First-principles data

* Al2O3: the α-Al2O3(0001) surface with 1 C, 1 F, 1 O and 1 H added, structure 6f44d2: PBEsol energy from the start -8.60 eV
* distorted perovskite calcium hafnium sulfide: DFT (r2SCAN) density 4.78 g/cm³, energy above competing phases 30 meV/atom, cohesive energy 5.50 eV/atom
* CaRh in #221: r2SCAN+rVV10 formation energy -0.24 eV per atom
* Ba3GeO5 in #130: hybrid DFT (HSE06) computed band gap 4.68 eV